| compound | symmetry | system | method | remark | isotropic ¹⁷⁷Hf hyperfine coupling a [MHz] | axial ¹⁷⁷Hf hyperfine coupling b (A∥ = a + 2b) [MHz] |
|---|---|---|---|---|---|---|
| monoclinic HfO2 | #14 | (Al_Hf + Cu_i) complex, charge +3, spin 1/2, about C1 symmetry, nucleus: Hf with 7 O at 2.02 to 2.21 Å, 2.18 Å from the atom with the most spin | DD-PBE0 on HSE06 geometries | the isotropic part lacks core polarization | -16.0 | 0.63 |